Q: What does r2SCAN+rVV10 give for Ca2IrAl in R3m?
A: The energy cost of exfoliation per unit area (ΔE_exf) is 41.3 meV/Å^2, the exfoliation energy per atom is 158 meV atom⁻¹, the density of states D(E_F) of the free-standing layer is 0.57 per eV per atom, the work function W of the 2D sheet is 2.84 eV and the monolayer thickness excluding van der Waals radii is 3.74 Å.